At the PBEsol on HSE06 geometries level, a pair made of a substitutional nitrogen atom and a substitutional gallium atom in diamond-cubic Ge (Fd-3m, #227) (at the measured lattice, charge -1, spin 1/2, about C3v symmetry, nucleus: Ge with 4 Ge at 2.45 to 2.46 Å, 8.27 Å from the atom with the most spin, mean of 6 alike) (remark: the cell is far too small for this state; sensitive to the k-mesh; the isotropic part lacks core polarization) shows an isotropic component of the germanium-73 hyperfine tensor of -13.0 MHz and a ⁷³Ge axial hyperfine parameter b (defined by A∥ = a + 2b) of -0.23 MHz.